SrCuF$_{4}$ [I4/mcm] was studied in r²SCAN, where its one-dimensional r.m.s. amplitude of vibration of strontium atoms at 0 K equals 0.040 Å, its one-dimensional r.m.s. amplitude of vibration of copper atoms at 0 K equals 0.044 Å and its one-dimensional r.m.s. amplitude of vibration of fluorine atoms at 0 K equals 0.067 Å.
La3CuO2S3 [Pnma] was studied in r²SCAN, where its one-dimensional r.m.s. amplitude of vibration of lanthanum atoms at 0 K equals 0.034 Å, its one-dimensional r.m.s. amplitude of vibration of copper atoms at 0 K equals 0.050 Å, its one-dimensional r.m.s. amplitude of vibration of oxygen atoms at 0 K equals 0.057 Å and its one-dimensional r.m.s. amplitude of vibration of sulfur atoms at 0 K equals 0.052 Å.
La3Gd5O12 [I212121] was studied in r²SCAN, where its one-dimensional r.m.s. amplitude of vibration of lanthanum atoms at 0 K equals 0.033 Å, its one-dimensional r.m.s. amplitude of vibration of gadolinium atoms at 0 K equals 0.030 Å and its one-dimensional r.m.s. amplitude of vibration of oxygen atoms at 0 K equals 0.058 Å.
half-Heusler TiPdSn was studied in r²SCAN, where its one-dimensional r.m.s. amplitude of vibration of titanium atoms at 0 K equals 0.043 Å, its one-dimensional r.m.s. amplitude of vibration of palladium atoms at 0 K equals 0.035 Å and its one-dimensional r.m.s. amplitude of vibration of tin atoms at 0 K equals 0.034 Å.